We ran r2SCAN+rVV10 on rev-vdW-DF2 geometries on an ordered monolayer of the thiol C11H24S (R-SH → RS* + ½ H2, R = undecyl) on bare (110)-oriented tantalum surface (surface density 5.21 molecules per nm², 2 in each cell) (remark: this kind of calculation missed its lab check; such changes were mostly too negative) and found that its change in work function on coating is -2.69 eV.
When a Zn atom (with a share of the trapped electrons; neighbours O at 1.97, 2.09 and 2.12 Å; nearest metal In at 2.55 Å; 4.7 Å from the defect) at interstitial H (charge -1; as a hydroxyl; nearest metals In at 2.6 Å, Zn at 2.7 Å, In at 2.7 Å, Zn at 2.9 Å and Zn at 2.9 Å) in amorphous In-Zn-O with In:Zn = 1:3 is calculated with LAK on r2SCAN geometries (remark: such values missed their lab check; a learned potential made the glass; it may ionize in a larger cell; metals trap two of the electrons, and in HSE06 such forms are almost never as stable as charge +1; includes a lasting rearrangement of the glass), the quadrupole coupling C_Q of ⁶⁷Zn is 27.8 MHz and the field-gradient asymmetry η is 0.71.
We ran RPBE on Sn segregant at the Ta-terminated Rh(111)/WC-type TaN(0001) coincidence interface (1.00 nm² of interface per solute atom, surface cell ratio 16:13, relative rotation 13.9°, residual TaN strain 1.5% / 1.5%) (remark: the same calculation in r2SCAN missed its lab check; an idealized interface, with no sites tried inside the TaN; the conductor would break within itself first) and found that its Rice-Wang change in the work of separation per solute atom (negative if embrittling) (solute on the Rh fracture surface) is -1.03 eV.
We ran RPBE//rev-vdW-DF2 on SiH2Cl2 adsorbed on a silicon-terminated TaSi2(10-12) slab precovered with 7.9 bromine atoms per nm² (lateral cell area: 1.53 nm²) (remark: the same calculation in rev-vdW-DF2 missed its lab check on clean surfaces; the surface itself rearranges; an adsorbed state may be short-lived; it may split as it lands; the layer has a lower arrangement that the search missed; may include a further rebuilding of the surface; it binds differently on the clean surface) and found that its change in adsorption energy from the clean surface (positive if weaker) is 0.13 eV.
When the gas-phase silylation SiBr4 + SiHCl3 → SiBr3SiCl3 + HBr is calculated with ωB97X-D3(BJ), the reaction entropy at 298 K and 1 bar is -11.1 J/(mol K) and the zero-point contribution to the reaction enthalpy is -6.9 kJ/mol.
When anatase TiO2 co-doped with 1 Gd and 1 Ta on Ti sites per 16 formula units (most stable configuration found, fully relaxed cell, P1 symmetry, ideal anatase axes with a ≤ b) is calculated with DFT-PBEsol (remark: the same calculation in r2SCAN+rVV10 missed its lab check; the cell is polar, so this may be a frozen ferroelectric's response), the soft-mode frequency along a is 239 cm-1, the soft-mode frequency along b is 228 cm-1, the soft-mode frequency along c is 367 cm-1, the soft-mode share of the ionic permittivity along a is 0.12, the soft-mode share of the ionic permittivity along b is 0.28 and the soft-mode share of the ionic permittivity along c is 0.10.
We ran r2SCAN+rVV10 on rev-vdW-DF2 geometries on an ordered monolayer of the alkyne C10H18 (R-C≡CH → RCC* + ½ H2, R = octyl) on bare (111)-oriented aluminum surface (surface density 4.15 molecules per nm², 2 in each cell) (remark: not checked against measurements; a thicker slab binds a little more weakly) and found that its reaction energy per molecule (from the uncoated surface and the gas, negative if favourable) is -1.10 eV.
We ran ωB97X-D3(BJ) on TiBr2Cl2 + HCl → TiBrCl3 + HBr (gas-phase protonolysis) and found that its Ti-Br distance (reacting bond in the first reactant) is 2.30 Å, its Ti-Br Mayer bond order (reacting bond in the first reactant) is 1.22, its Hirshfeld charge on the Ti in the first reactant is 0.36 e, its H-Cl distance (reacting bond in the second reactant) is 1.28 Å and its H-Cl Mayer bond order (reacting bond in the second reactant) is 0.99.